Computed values

Q: What does RPBE//rev-vdW-DF2 give for CH$_3$CCH$_2$* → CH$_2$CCH$_2$* + H* on Al/Ir-terminated IrAl(110) (remark: not checked against measurements)?
A: The ΔE$_r$ (each adsorbed species calculated separately) is 0.17 eV.

Task: estimate the PBEsol + harmonic transition-state theory on rescaled r2SCAN geometries and vibrations result for hydrogen hopping between interstitial positions in AlTa$_2$C (#194) (over-barrier hopping only, D$_{min}$ direction [001]) (remark: not checked against measurements).
Answer: log₁₀[D(100 °C)/(m² s⁻¹)] -41.0, log₁₀[D(400 °C)/(m² s⁻¹)] -24.9, log₁₀[D(800 °C)/(m² s⁻¹)] -17.5, Arrhenius activation energy E$_a$ of diffusion at 400 °C 2.65 eV and log10 of the diffusion pre-exponential factor D$_0$ (m²/s) at 400 °C -5.0

Q: What does r2SCAN+rVV10 with PBEsol's Born charges and ε∞ give for perovskite-type SrZrO$_3$ ((110)-oriented film under +2% biaxial strain, Pnma phase, pseudocubic axes with a ≤ b, single domain, constant strain, T = 0 K) (remark: not checked against measurements)?
A: The smallest principal component of the static permittivity tensor is 33.6, the middle eigenvalue of the static dielectric tensor is 37.4 and the maximum principal static relative permittivity is 52.7.

Q: What does r2SCAN+rVV10 give for a surface Rh atom (bonded to 9 Rh, and to Cl and Al of the adsorbate; 0.1 Å above the adsorbate-free surface's top heavy atom) beside reacted AlMe2Cl (split into CH3AlCl (on Rh) and CH3 (on Rh)) on bare Rh(111) (coverage 1.01 per nm²) (remark: other products may be lower)?
A: The d$_{min}$(Rh–Rh) is 2.67 Å, the largest bonded Rh–Rh distance is 2.75 Å, the Rh–Cl(ads) bond length is 2.45 Å and the Rh–Al(ads) bond length is 2.86 Å.